## PbSe2 (I4/mcm), Hf substituting for Pb, 1 in 8
SCAN+rVV10 results
remark: doubtful
ΔE_sub: -1.1 eV